Calculated properties

Within ωB97M-V//ωB97X-D3(BJ), the gas-phase reaction SiCl3(CH2CH2CH3) + Si(OH)(OSiH3)3 → SiCl2(OH)(CH2CH2CH3) + SiCl(OSiH3)3 (second reactant: a molecular model of a lone silanol; surface modeled: silica) (remark: not checked against measurements) is found to have a Δ$_{r}$G(100 °C, 1 bar) of -1.5 kJ/mol, a Δ$_{r}$G(200 °C, 1 bar) of -0.7 kJ/mol, a Δ$_{r}$G(300 °C, 1 bar) of 0.2 kJ/mol and a Δ$_{r}$G(400 °C, 1 bar) of 1.0 kJ/mol.